- CuAl2-type iron distannide, +1.5% shear, axes [100] and [001]: PET-OMat-S (machine-learned potential) E_strain 0.606 meV atom⁻¹, shear stress component 0.663 GPa
- RbKH₂I₄ (I422), uniaxial [100] strain of +1.5%: PBEsol E_strain 0.289 meV atom⁻¹, tension-positive uniaxial stress 0.208 GPa
- ScAlCl6, sheet, +1.5% biaxial strain in its plane: PBEsol E_strain 2.134 meV atom⁻¹, mean in-plane stress (σxx + σyy)/2 (negative in compression) 0.575 N/m
- Ni₅Cu (P-6m2), biaxially strained by +0.75% in the (0001) plane: MEAM (force field) E_strain 1.511 meV atom⁻¹, mean in-plane stress (negative in compression) 2.855 GPa
- auricupride (AuCu₃), +2.4% shear, axes [001] and [110]: EAM (force field) E_strain 1.826 meV atom⁻¹, shear stress component 1.877 GPa
- AuCu₅ (Pmmn), uniaxial [001] strain of -0.75%: PET-OMat-S (machine-learned potential) E_strain 0.248 meV atom⁻¹, tension-positive uniaxial stress -0.827 GPa
- Pd6Se (R-3m), +2% uniaxial strain along [1-100], other dimensions held: r2SCAN E_strain 3.878 meV atom⁻¹, tension-positive uniaxial stress 3.923 GPa
- ordered Sn₀.₅Ge₂.₅Pb (Pmm2), under uniaxial strain of -2.25% in the [001] direction, other dimensions fixed: MACE-MPA-0 (machine-learned potential) E_strain 2.661 meV atom⁻¹, tension-positive uniaxial stress -1.339 GPa
- ordered Sn₀.₆Si₀.₄ (R3m), uniaxial [11-20] strain of -0.8%: r2SCAN E_strain 0.311 meV atom⁻¹, tension-positive uniaxial stress -0.590 GPa
- Sr3SnTe4 (Pmm2), +2% uniaxial strain along [001]: PBEsol E_strain 1.658 meV atom⁻¹, tension-positive uniaxial stress 0.811 GPa
- Mg2SeS (P-4m2), -2% uniaxial strain along [100]: SevenNet-l3i5 (machine-learned potential) E_strain 1.580 meV atom⁻¹, tension-positive uniaxial stress -1.016 GPa
- Cd2ZnWO6 (P21/c), +3% shear strain between [001] and [010]: PET-MAD-S 1.6 (machine-learned potential) E_strain 1.932 meV atom⁻¹, shear stress component 1.820 GPa